DFT results

Within PBEsol, Ti₂N₂O in #36 (+2% axial strain along [100] at fixed cross-section) (remark: doubtful: the k-points may have missed a band edge, or a crossing of bands) is found to have an electron effective mass of 0.95 m_0.
Within PBEsol, SrNaP in #189 is found to have a V/N of 24.9 Å^3/atom.
Within PBEsol, AlGaIn₂S₆ in #187 is found to have a computed band gap of 0.34 eV.
TaWMo2N2 in P21/m (-3% uniaxial strain along [100]) was studied in PBEsol (remark: doubtful), where its total energy per atom referenced to zero strain equals 14.11 meV per atom.
Within PBEsol, MoW₅N₆ in #156 ([0001], [11̄00] shear strain component = +3.38%) is found to have a DOS near EF (about ±0.4 eV) of 0.658 states/eV per atom, a total energy per atom referenced to zero strain of 2.292 meV per atom and a shear stress τ of 1.912 GPa.
Ru₃Mo in #194 ((0001)-plane biaxial strain: +3%) was studied in r2SCAN (remark: doubtful), where its total energy per atom referenced to zero strain equals 43.23 meV per atom.
Al₂FeF₉ in #164 was studied in PBE+U, where its highest spin moment of any atom equals 4.470 Bohr magnetons.
In4AlP2Sb3 in R3m was studied in PBEsol, where its density equals 5.113 g/cm³, its mean nearest-neighbor separation equals 2.647 angstrom, its unit cell dimension a equals 4.365 angstrom, its c-axis length equals 53.94 angstrom and its average of the 4 shortest interatomic distances from the P site equals 2.593 angstrom.
ZnSnO3 in R3c (-0.75% uniaxial strain along [0001]) was studied in PBE, where its total energy per atom referenced to zero strain equals 0.432 meV per atom and its uniaxial stress (tension positive) equals -1.344 GPa.
Al₂GaSb₃ in #156 ((101̄0)-plane biaxial strain: +1.6%) was studied in WC, where its computed smallest direct gap equals 0.281 eV.
Within PBE+D3(BJ), Mo₄SSe₅Te₂ in #6 (-2.25% axial strain along [010] at fixed cross-section) is found to have a mean nearest-neighbor separation of 2.518 angstrom, a minimum first-shell distance around Se of 2.515 angstrom and a d_max from Se to its first coordination shell of 2.538 angstrom.
CdPbF₄ in #123 (+3% uniaxial strain parallel to [110]) was studied in PBE, where its harmonic mean of the directional hole effective masses equals 2.401 m_0, its total energy per atom referenced to zero strain equals 3.680 meV per atom and its uniaxial stress (tension positive) equals 2.762 GPa.
Ga₄TeSe₃ in #156 was studied in PET-OMat-S+D3(BJ) (machine-learned potential), where its V/N equals 25.8 Å^3/atom.
PtCrTe₄ in #10 was studied in r2SCAN (remark: doubtful: it includes the strain energy of another functional's geometry), where its formation energy per atom equals -0.39 eV atom⁻¹.
Within PW91, TiPbO₄ in #65 ((001)-plane biaxial strain: +2.4%) is found to have an electron effective mass of 0.28 m_0.
PbCdS2O6 in Pm was studied in PBEsol, where its computed band gap equals 2.52 eV.